First-principles data

Task: estimate the r2SCAN+rVV10 result for a surface Zn atom (bonded to 3 S, and to O of the adsorbate; 2.2 Å below the adsorbate-free surface's top heavy atom) beside reacted O3 (split into HO2 (with H from the slab, on S) and HOS (with SH from the slab, on Zn)) on zinc-blende ZnS(110) with one H2S per top-layer Zn, one third dissociated to SH + H (adsorbate coverage of 0.82 per nm²) (remark: the surface is metastable, as it has a lower form; other products may be lower).
Answer: Zn-S bond length (min) 2.26 Å, largest bonded Zn–S distance 2.35 Å and distance from surface Zn to the bonded O atom of the adsorbate 2.08 Å